crystal & space group & case & theory & calculated lowest direct band-gap energy E$_{dir}$ [eV] \\
\hline
CsAgZnTe$_{2}$ & I-4m2 & - & hybrid DFT (HSE06) & 1.541 \\
RbCsMgBrCl3 & I4mm & - & DD-r²SCANH & 7.898 \\
ZnGeO$_{3}$ & R-3 & cell parameters taken from ZnHfO$_{3}$ & TASK & 2.657 \\
MgCd2SeSTe & Cm & +3% biaxial strain in the (001) plane, other dimensions held & RS-DDH & 2.016 \\
Cd$_{2}$SiO$_{4}$ & C2/m & - & hybrid DFT (HSE06) & 2.501 \\
Ga$_{2}$AlBP$_{4}$ & R3m & -2.25% biaxial strain parallel to (11-20) & hybrid DFT (HSE06) & 1.517 \\
ordered Sc$_{0.25}$In$_{0.25}$Al$_{0.5}$N & P-4m2 & +1.6% biaxial strain parallel to (001) & DFT (r2SCAN) & 2.517 \\
CH4 & I-43m & at 1.5 GPa & HSE06+D3 & 9.795 \\
BaLaCuS$_{2}$Se & Cmcm & - & DFT (r2SCAN) & 1.671 \\
Tl$_{2}$CdPbBr$_{6}$ & R3 & - & DFT (PBEsol) & 2.423 \\
Sr2HgO3 & R-3m & - & hybrid DFT (HSE06) & 3.833 \\
Ag$_{3}$VS$_{2}$Se$_{2}$ & Cmm2 & cell parameters taken from Na$_{3}$VS$_{2}$Se$_{2}$ & RS-DDH & 2.799 \\